With transition-state theory on r2SCAN+rVV10, we obtain for the reaction Si-CH3 + H2S → Si-SH + CH4 of one molecule with one Si-CH3 bond in a-SiC:H (42 at.% H, Si40C44H60) (single typical site, bond length 1.86 Å, first shell of target Si: 4 C, of leaving C: 3 H and 1 Si, angles to the bond at C: 107°, 113°, 114°) (remark: not checked against measurements; the glass is a bond-switching model; the highest of 2 saddles; no tunnelling or back reaction) a log₁₀(k0/s⁻¹) at 25 °C, with the zero-point term absorbed into the prefactor k0 of 11.8, a base-10 logarithm of the unimolecular rate constant in s⁻¹ for reaction of the pre-reactive complex at 400 °C of -7.1, a decadic logarithm of the rate in s⁻¹, normalised per bond, with the dissolved molecules in equilibrium with 1 bar of gas at 400 °C of -15.1, a log₁₀(k0/s⁻¹) at 400 °C, with the zero-point term absorbed into the prefactor k0 of 12.2, a base-10 logarithm of the unimolecular rate constant in s⁻¹ for reaction of the pre-reactive complex at 900 °C of 1.3 and a decadic logarithm of the rate in s⁻¹, normalised per bond, with the dissolved molecules in equilibrium with 1 bar of gas at 900 °C of -6.2.